crystal; space group; case; functional; remark; result
V5CN4; R-3m; -; MACE-MPA-0 (machine-learned potential); -; E_f -0.9 eV/atom
Ti2Si2WC5; P3m1; -; vdW-DF3-opt1; -; E_f 0.0 eV/atom
ScBi3Se4Te2; Cm; -; DFT-LDA; doubtful: it includes the strain energy of another functional's geometry; E_f -0.6 eV/atom
Pt4In3Ge; I4/mmm; -; PET-OMAD-S (machine-learned potential); doubtful: it relaxed to a cell whose proportions differ from the given one's by over 8%; mean atomic volume 17 Å³/atom
Pt2Ga5; R-3m; -; PET-OMAD-S (machine-learned potential); -; min. optical phonon freq. at Γ (imag. as negative) 48.43 1/cm
NaAgCdSeS; P3m1; -; DFT (PBEsol); -; calculated VBM–CBM gap 0.0 eV
TiTaNbN3; P3m1; under an applied pressure of 9 GPa; r2SCAN meta-GGA; -; "cell length a 3.026 angstrom; unit-cell parameter c 7.611 angstrom; calculated density 10.01 g/cm³; average nearest-neighbor distance 2.138 angstrom; shortest bond length from N to its first coordination sphere 2.096 angstrom; maximum first-shell bond length around nitrogen 2.220 angstrom"
V2Au; I4/mmm; -; PET-OMat-S (machine-learned potential); -; E_f 0.0 eV/atom
Sc4NiPt2Au; R-3m; -; r2SCAN meta-GGA; -; "calculated density 9.664 g/cm³; average nearest-neighbor distance 2.761 angstrom; cell length a 4.634 angstrom; unit-cell parameter c 22.89 angstrom; Au-site bond length averaged over the 8 nearest neighbours 2.884 angstrom"
YWAs3; P2_1/m; ε_biax = -1.5% in the (001) plane; WC; -; mean atomic volume 29 Å³/atom
LaCoAs; I41md; -; HSE06 hybrid DFT; "doubtful: a missing or small moment may come from starting with too little spin, or none; without LO-TO splitting"; highest phonon wavenumber at q = 0 (without LO–TO splitting) 269 1/cm
TaNb2N3; Immm; under an applied pressure of 6 GPa; SevenNet-l3i5 (machine-learned potential); -; mean atomic volume 11 Å³/atom